orthorhombic Zr3Pt2CuIn2Sb (Amm2), (0 1 0) facet; DFT (r2SCAN); WF 4.0 eV
ZrSb2 (I4/mcm), (110) surface; DFT (PBEsol); WF 4.4 eV